First-principles data

rVV10 run on In2Ga6Se7S (P3m1), -0.5% biaxial strain in the (0001) plane finished: strain energy = 0.388 meV per atom, mean in-plane stress σ_∥ (positive = tensile) = -0.473 GPa
PET-OMAD-S (machine-learned potential) run on HfSnO4 (Cmmm, No. 65), -1.5% biaxial strain in the (001) plane finished: strain energy = 5.849 meV per atom, mean in-plane stress σ_∥ (positive = tensile) = -5.119 GPa
LAK run on NaLaRuH6 (F-43m), +2.25% shear strain between [001] and [110] finished: strain energy = 0.623 meV per atom, shear stress τ = 0.792 GPa
PBEsol+D3 run on CdZnSi2As4 (I-4), +2% biaxial strain in the (100) plane finished: strain energy = 6.638 meV per atom, mean in-plane stress σ_∥ (positive = tensile) = 1.981 GPa
optB88-vdW run on InAl2N3 (P-3m1, No. 164), +1.6% uniaxial strain along [11-20] finished: strain energy = 2.665 meV per atom, axial stress under uniaxial loading (tensile positive) = 5.438 GPa
PBEsol+D3(BJ) run on IO2F (iodyl fluoride) (Cc, No. 9), +3% biaxial strain in the (010) plane, other dimensions held (remark: doubtful: this method may have relaxed the cell to another structure than the given one) finished: strain energy = 9.291 meV per atom, mean in-plane stress σ_∥ (positive = tensile) = 3.217 GPa
PET-OMAD-S (machine-learned potential) run on rock-salt GaN (Fm-3m), +2% uniaxial strain along [001], other dimensions held finished: strain energy = 3.976 meV per atom, axial stress under uniaxial loading (tensile positive) = 6.392 GPa
SevenNet-0 (machine-learned potential) run on LaNiSb2 (P4/nmm, No. 129), +1% biaxial strain in the (110) plane finished: strain energy = 1.515 meV per atom, mean in-plane stress σ_∥ (positive = tensile) = 0.983 GPa
MS-PBEl run on NbPtGa (F-43m, No. 216), +2% uniaxial strain along [001], other dimensions held finished: strain energy = 5.033 meV per atom, axial stress under uniaxial loading (tensile positive) = 4.532 GPa
GGA-PBEsol run on TiSi3C4 (P3m1), +2.4% uniaxial strain along [0001] finished: strain energy = 8.102 meV per atom, axial stress under uniaxial loading (tensile positive) = 9.887 GPa
MACE-MPA-0 (machine-learned potential) run on MoSi2-type Cr2Al, -1.6% biaxial strain in the (110) plane finished: strain energy = 6.617 meV per atom, mean in-plane stress σ_∥ (positive = tensile) = -5.216 GPa
GGA-PBEsol run on CuBS2 (I-42d), +1.5% uniaxial strain along [001] finished: strain energy = 1.094 meV per atom, axial stress under uniaxial loading (tensile positive) = 1.764 GPa